PET-OMat-S (machine-learned potential) run on trigonal PbCdZnSe3 (space group P3m1) (remark: without LO-TO splitting) finished: top zone-centre optical mode = 189 1/cm
r2SCAN+D3(BJ) run on monoclinic C4Se6 (space group P21/c) (remark: doubtful: it relaxed to a cell whose proportions differ from the given one's by over 8%) finished: atomic volume = 22 Å^3/atom
r2SCAN meta-GGA run on orthorhombic Fe8Rh3Pt2Ni3 (space group Amm2) (remark: doubtful: it relaxed to a cell whose proportions differ from the given one's by over 8%) finished: formation enthalpy = -0.2 eV per atom
DFT-LDA run on tetragonal Zr5Cu3 (space group P4/mmm), (001) biaxial strain, ε = +1.5% finished: electronic density of states near the Fermi level (within about 0.2 eV) = 0.885 states/eV per atom